DFT results

According to MS-PBEl, In$_\text{i}^{0}$ in In$_3$PSb$_2$ (No. 164) (24-atom host supercell, chemical potentials taken from the elemental phases) (remark: doubtful: it includes the strain energy of another functional's geometry) has a ΔE$_f$ of 1.14 eV.

At the MACE-MPA-0 (machine-learned potential) level, a neutral Mn interstitial in TlMnAsI6 (P312) (27-atom cell, from the pure elements) shows a ΔE$_f$ of 0.07 eV.

At the r2SCAN level, a neutral C vacancy in ZrTiCSe (P63mc) (32-atom cell, from the pure elements) shows a ΔE$_f$ of 3.29 eV.

According to PBEsol, V$_\text{Sn}^{0}$ (site 1 of 2) in RbKSn$_2$Bi$_2$ (No. 156) (24-atom host supercell, chemical potentials taken from the elemental phases) (remark: doubtful) has a ΔE$_f$ of 1.23 eV.

According to SevenNet-0 (machine-learned potential), V$_\text{Sc}^{0}$ in LaSc$_2$O$_4$ (No. 227) (56-atom host supercell, chemical potentials taken from the elemental phases) has a ΔE$_f$ of -0.30 eV.

At the HSE06 level, V$_\text{S}^{0}$ (site 1 of 3) in CdZnSSe (No. 25) (24-atom host supercell, chemical potentials taken from the elemental phases) (remark: doubtful: it includes the strain energy of another functional's geometry) shows a ΔE$_f$ of 3.08 eV.

According to PBEsol, V$_\text{Zn}^{0}$ in Ni$_4$Zn (No. 166) (Ni-rich case, periodic cell with 35 atoms) has a ΔE$_f$ of 0.69 eV.

At the HSE06 level, a neutral Ca vacancy (site 1 of 3) in SrCa5Ag6 (P2/m) (24-atom cell, from the pure elements) (remark: doubtful: it includes the strain energy of another functional's geometry) shows a ΔE$_f$ of 0.44 eV.

At the PBEsol level, V$_\text{Al}^{0}$ (4-fold site) in Ba$_2$MgAl$_3$Ge$_4$ (No. 115) (30-atom host supercell, chemical potentials taken from the elemental phases) shows a ΔE$_f$ of -0.09 eV.

According to r2SCAN+D3(BJ)-ATM+SOC, V$_\text{C}^{0}$ (next to 4 Ti and 2 W) in WTiC$_2$ (No. 25) (32-atom host supercell, chemical potentials taken from the elemental phases) (remark: doubtful: it includes the strain energy of another functional's geometry) has a ΔE$_f$ of 0.58 eV.

According to HSE06+D3(BJ), V$_\text{Cu}^{0}$ in Cu$_2$TeBr$_6$ (No. 148) (36-atom host supercell, chemical potentials taken from the elemental phases) (remark: doubtful: it includes the strain energy of another functional's geometry) has a ΔE$_f$ of 0.93 eV.

According to HSE06, S$_\text{Te}^{0}$ (site 1 of 7) in W$_4$STe$_7$ (No. 156) (36-atom host supercell, chemical potentials taken from the elemental phases) (remark: doubtful: it includes the strain energy of another functional's geometry) has a ΔE$_f$ of -1.02 eV.

According to r2SCAN+SOC, a neutral Pt vacancy in Sc3PtC (Imma) (30-atom cell, from the pure elements) (remark: doubtful: it includes the strain energy of another functional's geometry) has a ΔE$_f$ of 3.18 eV.

At the PBEsol level, V$_\text{Cu}^{0}$ in BaMgCu (No. 129) (24-atom host supercell, chemical potentials taken from the elemental phases) shows a ΔE$_f$ of 0.22 eV.

At the TM level, C$_\text{i}^{0}$ in LaZnAl (No. 12) (24-atom host supercell, chemical potentials taken from the elemental phases) (remark: doubtful: it includes the strain energy of another functional's geometry) shows a ΔE$_f$ of 0.91 eV.

At the MS0 level, O$_\text{i}^{0}$ in bismuth triselenide (No. 167) (Se-rich case, periodic cell with 30 atoms) (remark: doubtful: it includes the strain energy of another functional's geometry) shows a ΔE$_f$ of -0.54 eV.

According to r2SCAN+D4, a neutral O vacancy (site 6 of 6) in KZnB3O6 (P-1) (44-atom cell, from the pure elements) has a ΔE$_f$ of 6.23 eV.

At the r2SCAN+D3(BJ) level, V$_\text{Pb}^{0}$ in La$_2$PbCl$_2$ (No. 164) (30-atom host supercell, chemical potentials taken from the elemental phases) shows a ΔE$_f$ of 3.63 eV.

According to r2SCAN, V$_\text{Pd}^{0}$ (next to 9 Pd and 3 Rh) in RhPd$_4$ (No. 166) (Pd-rich case, periodic cell with 35 atoms) has a ΔE$_f$ of 1.22 eV.

At the r2SCAN level, Pt$_\text{Rh}^{0}$ in Y$_2$RhPt$_5$ (No. 55) (32-atom host supercell, chemical potentials taken from the elemental phases) shows a ΔE$_f$ of -0.69 eV.

According to optPBE-vdW, a neutral Au vacancy (next to 2 Ag, 8 Au and 2 Zr) in ZrAu6Ag (C2/m) (32-atom cell, from the pure elements) (remark: doubtful: it includes the strain energy of another functional's geometry) has a ΔE$_f$ of 0.80 eV.

According to r2SCAN-L, a neutral Sb vacancy (site 3 of 4) in Ga5Al2Sb7 (P1) (28-atom cell, from the pure elements) (remark: doubtful: it includes the strain energy of another functional's geometry) has a ΔE$_f$ of 3.20 eV.

At the PBEsol level, Au$_\text{Zn}^{0}$ in Zr$_3$RhNiAuZn$_3$ (No. 143) (27-atom host supercell, chemical potentials taken from the elemental phases) shows a ΔE$_f$ of -0.06 eV.

At the vdW-DF3-opt1 level, V$_\text{Pt}^{0}$ (site 1 of 3) in Pt$_5$Pd$_3$ (No. 166) (Pd-rich case, periodic cell with 32 atoms) (remark: doubtful: it includes the strain energy of another functional's geometry) shows a ΔE$_f$ of 1.38 eV.

According to PBEsol, Cu$_\text{Au}^{0}$ (site 2 of 7) in Au$_{14}$CuGe (No. 38) (32-atom host supercell, chemical potentials taken from the elemental phases) has a ΔE$_f$ of 0.09 eV.

At the HSE06 level, Mg$_\text{Ca}^{0}$ (site 2 of 2) in Ca$_4$MgSe$_5$ (No. 166) (30-atom host supercell, chemical potentials taken from the elemental phases) (remark: doubtful: it includes the strain energy of another functional's geometry) shows a ΔE$_f$ of 1.80 eV.

According to HSE06, Mg$_\text{Rh}^{0}$ in CaMg$_4$Rh (No. 51) (24-atom host supercell, chemical potentials taken from the elemental phases) (remark: doubtful: it includes the strain energy of another functional's geometry) has a ΔE$_f$ of 2.47 eV.

At the r2SCAN+rVV10 level, V$_\text{Sc}^{0}$ in Sc$_2$TiZnN (No. 123) (30-atom host supercell, chemical potentials taken from the elemental phases) shows a ΔE$_f$ of 3.42 eV.

According to MACE-MPA-0 (machine-learned potential), H$_\text{i}^{0}$ in La$_5$Zn$_3$ (No. 123) (Zn-rich case, periodic cell with 32 atoms) has a ΔE$_f$ of -0.89 eV.

According to r2SCAN+D3(BJ), V$_\text{Ge}^{0}$ in hafnium germanate (No. 125) (48-atom host supercell, chemical potentials taken from the elemental phases) (remark: doubtful) has a ΔE$_f$ of 9.58 eV.

According to TM, a neutral Al vacancy in Ca3Mg2Al (Cmmm) (36-atom cell, from the pure elements) (remark: doubtful: it includes the strain energy of another functional's geometry) has a ΔE$_f$ of 0.71 eV.

At the SevenNet-l3i5 (machine-learned potential) level, V$_\text{Al}^{0}$ (site 1 of 5) in InAl$_5$N$_4$P$_2$ (No. 8) (36-atom host supercell, chemical potentials taken from the elemental phases) shows a ΔE$_f$ of 0.88 eV.